Compound; Case; Functional; Remark; Result
gaseous 4-MeOC6H4NH2; name: 4-methoxyaniline; B2GP-PLYP-D3(BJ)//ωB97X-D3(BJ); -; "vertical IP 7.39 eV; IP_ad 6.99 eV"
gaseous SiMe2(NMe2); name: (dimethylamido)dimethylsilicon; B2GP-PLYP-D3(BJ)//ωB97X-D3(BJ); not checked against measurements; "vertical IP 6.36 eV; IP_ad 5.37 eV; vertical electron affinity 0.12 eV; electron affinity E(optimized neutral) − E(optimized anion) 0.74 eV; vertical detachment energy of the anion 1.52 eV"
gaseous FeF; name: iron monofluoride; PBE0-D3(BJ)//ωB97X-D3(BJ); "not checked against measurements; a ground state's spin is unsure"; "vertical IP 8.37 eV; IP_ad 8.26 eV; vertical electron affinity 1.28 eV; electron affinity E(optimized neutral) − E(optimized anion) 1.30 eV"
gaseous GaMe2(vinyl); name: dimethyl(vinyl)gallium; PBE0-D3(BJ)//ωB97X-D3(BJ); not checked against measurements; "vertical IP 9.36 eV; IP_ad 8.50 eV"
gaseous Hf(CF3)Cl3; name: trichloro(trifluoromethyl)hafnium; PBE0-D3(BJ)//ωB97X-D3(BJ); not checked against measurements; "vertical IP 11.14 eV; adiabatic ionization energy (rearranged cation) 9.82 eV; vertical electron affinity 1.09 eV; electron affinity E(optimized neutral) − E(optimized anion) 1.52 eV; vertical detachment energy of the anion 2.47 eV"
gaseous ZrH3Cl; name: chlorotrihydridozirconium; CCSD(T)//ωB97X-D3(BJ); not checked against measurements; "vertical IP 11.07 eV; adiabatic ionization energy (rearranged cation) 8.35 eV; vertical electron affinity 0.80 eV; electron affinity E(optimized neutral) − E(optimized anion) 1.15 eV; vertical detachment energy of the anion 1.39 eV"
gaseous Ru(CO)(PH3); name: carbonyl(phosphine)ruthenium; r2SCAN-D4//ωB97X-D3(BJ); "not checked against measurements; a ground state's spin is unsure"; "vertical IP 7.16 eV; IP_ad 6.63 eV; vertical electron affinity 0.92 eV; electron affinity E(optimized neutral) − E(optimized anion) 1.09 eV"
gaseous MoClI; name: chloroiodomolybdenum; r2SCAN-D4//ωB97X-D3(BJ); not checked against measurements; "vertical IP 8.27 eV; IP_ad 8.24 eV; electron affinity E(optimized neutral) − E(optimized anion) 2.57 eV"
gaseous AuMe3(PMe3); name: trimethyl(trimethylphosphine)gold; PBE0-D3(BJ)//ωB97X-D3(BJ); not checked against measurements; "vertical IP 7.82 eV; IP_ad 7.32 eV"
gaseous BMe(AsH3); name: (arsine)(methyl)boron; CCSD(T)//ωB97X-D3(BJ); "not checked against measurements; a ground state's spin is unsure"; "vertical IP 7.91 eV; IP_ad 6.60 eV"
gaseous CoCl; name: cobalt monochloride; ωB97M-V//ωB97X-D3(BJ); "not checked against measurements; not a one-electron transition, so may not be a spectrum's first strong band"; vertical IP 8.77 eV
gaseous GeCl3(NEtMe); name: trichloro(ethylmethylamino)germane; ωB97M-V//ωB97X-D3(BJ); not checked against measurements; "vertical IP 8.99 eV; electron affinity E(optimized neutral) − E(optimized anion) 1.38 eV; vertical detachment energy of the anion 3.12 eV"